Calculated properties

MACE-MPA-0 (machine-learned potential) predicts that Pt4CoRhCu8 in P2/m has a heat of formation of -0.06 eV per atom.
Measurements on HgO (red, orthorhombic, Pnma) find a formation enthalpy of -90.7 kJ/mol (298 K). DFT (LDA) predicts that HgO in P63mc (remark: doubtful) has a heat of formation of -0.43 eV per atom.
DFT-PBEsol predicts that CuTa2O6 in Cmmm has a density of electronic states g(E) within roughly 0.4 eV on either side of the Fermi level of 0.263 states/eV per atom, a spin polarization near the Fermi level of -75.40 % and a maximum spin magnetic moment on a single atom of 0.622 Bohr magnetons.
DFT-PBEsol gives BiTiF6 in R-3 (+0.75% uniaxial strain along [0001]) a magnetic moment per atom of 0.12 μ_B/atom.
When unstrained As2S3 (orpiment, P21/c) is measured, the band gap is 2.6 eV (approximate). GW (G₀W₀@HSE06) predicts that orpiment (As2S3) in P21/c (-3.6% uniaxial strain along [001], other dimensions held) has a theoretical VBM–CBM gap of 2.81 eV.
DFT-r2SCAN gives Zn8S6TeSe in Pm a heat of formation of -0.89 eV per atom.
OFR2 gives La4BiS7 in P-4m2 (at 4 GPa) a density of electronic states g(E) within roughly 0.4 eV on either side of the Fermi level of 0.213 states/eV per atom.
Measurements on unstrained BaO (Fm-3m) find a refractive index of 1.98 (at 589 nm, made by fusion). MS0 gives NiAs-type BaO in P63/mmc (on the lattice of RaO) an E_onset (α = 10 μm⁻¹) of 4.139 eV, a reflectance (589 nm) of 12.84 %, a RI at 589 nm of 2.116, an optical constant k at λ = 589 nm of 0.000, a RI at 193 nm of 2.365 and an optical constant k at λ = 193 nm of 1.315.
LDA+U predicts that Ce2CN2O2 in P-3m1 (on the lattice of Sm2CN2O2) has a magnetic moment per atom of 0.28 μ_B/atom.
PET-MAD-S 1.6 (machine-learned potential) predicts that Nb2Sn in I4/mmm has a softest optical mode frequency at q = 0 (negative if unstable) of 150.4 cm-1.
DFT-PBEsol predicts that Mn2Co3Ge in P-3m1 (at 6 GPa) has a magnetic moment per atom of 1.50 μ_B/atom.
DFT-r2SCAN gives zeta-FeZn13 a theoretical VBM–CBM gap of 0.00 eV.